First-principles data

Task: estimate the LDA (VWN) result for a sheet of ZrTiBr2 (two layers, turned 180°, Br over Ti).
Answer: near-Fermi-level density of states (DOS, window half-width ≈ 0.2 eV) 0.605 states/eV per atom

Task: estimate the r2SCAN+D3(BJ) result for a sheet of CoO2 (two layers, parallel, O over O).
Answer: near-Fermi-level density of states (DOS, window half-width ≈ 0.2 eV) 0.650 states/eV per atom, spin polarisation of the electronic states near the Fermi level -99.53 %, largest local magnetic moment (spin contribution) 0.721 Bohr magnetons and interlayer binding energy of the bilayer 0.230 J m⁻²

Q: What does PBE+D3(BJ) give for a nanosheet of niobium(IV) selenide (parallel-stacked bilayer, Se on top of Se)?
A: The near-Fermi-level density of states (DOS, window half-width ≈ 0.2 eV) is 0.887 states/eV per atom and the interlayer binding energy of the bilayer is 0.400 J m⁻².

Task: estimate the r2SCAN+rVV10 result for a nanosheet of SnSTe (bilayer, parallel stacking, Te over Sn).
Answer: near-Fermi-level density of states (DOS, window half-width ≈ 0.2 eV) 0.282 states/eV per atom and interlayer binding energy of the bilayer 0.275 J m⁻²

Q: What does rSCAN give for a nanosheet of InYCl₂?
A: The near-Fermi-level density of states (DOS, window half-width ≈ 0.2 eV) is 0.928 states/eV per atom.

Q: What does DFT (PBEsol) give for a nanosheet of tantalum disulphide (bilayer, 180° twist, S on top of S)?
A: The near-Fermi-level density of states (DOS, window half-width ≈ 0.2 eV) is 0.726 states/eV per atom.

Task: estimate the DFT (PBEsol) result for a sheet of VS2 (two layers, turned 180°, S over V).
Answer: near-Fermi-level density of states (DOS, window half-width ≈ 0.2 eV) 0.667 states/eV per atom, spin polarisation of the electronic states near the Fermi level -14.09 % and largest local magnetic moment (spin contribution) 0.516 Bohr magnetons

Task: estimate the PBE+D3(BJ) result for a nanosheet of GaCBr (bilayer, one layer rotated by 180°, Br directly above Ga) (remark: doubtful).
Answer: near-Fermi-level density of states (DOS, window half-width ≈ 0.2 eV) 0.136 states/eV per atom